Calculated properties

rev-vdW-DF2 predicts that the reaction CoCp(CO)2* → Co(CO)2* + (Cp)* on Si-terminated CoSi2(111) precovered with 6.1 Co per nm² (cell cross-section 1.49 nm^2) (remark: DFT didn't follow the whole path) has a transition-state Co–C bond length for the bond being broken of 2.79 Å, a TS imaginary mode frequency with a frozen slab (absolute value) of 88 1/cm, a net Bader charge of the adsorbate at the transition state of -0.70 e and a zero-point vibrational energy correction to the forward reaction barrier of -0.06 eV.
r²SCAN predicts that an O atom (bonded to 1 In, 2 Ga and 1 Zn; 2.98 Å from the defect) at interstitial H (charge -1; as H on metal; nearest metals Ga at 1.5 Å, Ga at 2.6 Å, Ga at 2.8 Å, Ga at 3.4 Å and Zn at 3.4 Å) in amorphous In-Ga-Zn-O (In:Ga:Zn = 1:2:1) (remark: not checked against measurements; a learned potential made the glass; usually not the lowest form at this charge; includes a lasting rearrangement of the glass; without the cell's charged background, about 0.2 eV higher per unit of positive charge; with the core hole its sign may differ) has an O 1s binding energy shift without final-state effects, relative to the O average in the defect-free film of 0.01 eV and an initial-state oxygen 1s core-electron binding energy minus that of the same atom without the defect of 0.28 eV.
rev-vdW-DF2 gives N at a subsurface interstitial site of Sc-terminated ScSi(010) (b > a > c, N at 1.7 atoms nm⁻², most stable shallow subsurface site (≤ 2.15 Å)) a vertical position of N above the clean surface's outermost atoms of -2.35 Å, a closest nitrogen–silicon contact distance of 1.73 Å, a closest nitrogen–scandium contact distance of 2.08 Å and a Bader charge of the nitrogen atom of -1.95 e.
HSE predicts that V_O + F near the interface of o-Hf0.5Zr0.5O2(100) on amorphous SiO2 (in orthorhombic Hf0.5Zr0.5O2, 3.0 Å from interface 1) (remark: one site in one model; a nearby site is lower; a lower state of another sort isn't counted; not checked against measurements) has a binding energy (positive if bound) relative to a free F atom (Fermi level at the VBM of orthorhombic Hf0.5Zr0.5O2) of 2.74 eV and a binding energy (positive if bound) relative to a free F atom (Fermi level at mid-gap of orthorhombic Hf0.5Zr0.5O2) of 5.52 eV.
RPBE//rev-vdW-DF2 predicts that the SiH3N(CH3)2* → N(CH3)2* + SiH3* step on Si-terminated tetragonal-phase MoSi2(112) at an Mo pre-coverage of 19.4 nm⁻² (cell cross-section 1.24 nm^2) (remark: the barrier may be too high, as the path starts above the reactants' lowest state; the surface itself rearranges; the layer rearranges into a higher form than its reference, and a lower one may exist) has a transition-state energy relative to the gas-phase reactant of -1.13 eV.
HSE gives Pd_{Ge} in cristobalite-like GeSe2 (I-42d) (remark: a charge may not be stable) a highest stable charge q of 2 e and a lowest stable charge state of -3 e.
r²SCAN predicts that an O atom (bonded to 1 In and 2 Ga; 2.92 Å from the defect) at an O vacancy with one H 2.1 Å away (charge -1; as H on metal; the missing O was bonded to 2 Ga and 1 Zn; the metals nearest to the vacant site are Ga at 1.4 Å, Ga at 1.4 Å, Zn at 1.9 Å, Ga at 3.8 Å and In at 3.8 Å) in low-density amorphous InGaZnO4 (5.24 g/cm³) (remark: not checked against measurements; a learned potential made the glass; metals trap two of the electrons, and in HSE06 such forms are almost never as stable as charge +1; without the cell's charged background, about 0.2 eV higher per unit of positive charge; with the core hole its sign may differ) has an O 1s binding energy shift without final-state effects, relative to the O average in the defect-free film of 0.22 eV and an initial-state oxygen 1s core-electron binding energy minus that of the same atom without the defect of -0.07 eV.
BEEF-vdW on rescaled rev-vdW-DF2 geometries predicts that Hf_Ti defect at a depth of 4.6 Å in Si/Ti-terminated C54-TiSi2(131) (lattice parameters a < b < c) (remark: the same calculation in rev-vdW-DF2 missed its lab check on pure metals) has a reaction energy ΔE for host + Hf(s) → Hf-substituted host + Ti(s) of 0.38 eV.
r²SCAN predicts that hexagonal ZnO (P6_3mc) (wurtzite, uniaxial compression along [2-1-10], all other stress components relaxed) has a relative volume change at 12% compressive strain of -5.2 %.
harmonic transition-state theory on RPBE//rev-vdW-DF2 gives the reaction MoOCl3* + B* → MoOCl2* + BCl* on Mo(110) precovered with 23.2 B per nm² (1.12 nm² cell) (remark: may be too fast, as any rise to the separated fragments isn't counted) a common logarithm of the rate constant of the forward reaction in s⁻¹ per site, at 200 °C and unit coverages of 4.1, a common logarithm of the rate constant of the forward reaction in s⁻¹ per site, at 300 °C and unit coverages of 5.7 and a common logarithm of the rate constant of the forward reaction in s⁻¹ per site, at 400 °C and unit coverages of 6.9.
LAK on r2SCAN geometries gives an O atom (bonded to 1 In and 2 Ga at 1.78 to 2.11 Å) in amorphous indium gallium oxide with an atomic In:Ga ratio of 1:5 (defect-free, melt-quenched sample 3) (remark: such values missed their lab check; a learned potential made the glass) a nuclear quadrupole coupling constant C_Q of ¹⁷O of 5.33 MHz.
transition-state theory with Eckart tunneling on PW6B95-D3(BJ)//ωB97X-D3(BJ) gives the gas-phase protolysis Rh(CH2CHCHCH2)Cp + CH3OH → Rh(CH2CHCHCH2)(CH3O) + CpH (remark: the same calculation in ωB97M-V missed its lab check on rates) a log₁₀ of the rate coefficient in cm³ molecule⁻¹ s⁻¹ at 100 °C in the high-pressure limit of -34.5, a log₁₀ of the rate coefficient in cm³ molecule⁻¹ s⁻¹ at 200 °C in the high-pressure limit of -30.2, a log₁₀ of the rate coefficient in cm³ molecule⁻¹ s⁻¹ at 300 °C in the high-pressure limit of -27.4 and a log₁₀ of the rate coefficient in cm³ molecule⁻¹ s⁻¹ at 400 °C in the high-pressure limit of -25.4.